Simulation summary

According to a fit to the RPA's screening (on r2SCAN's bands), Ga7 Li2 (R3m, no. 160) has an inverse range of the screening of 1.16 Å⁻¹.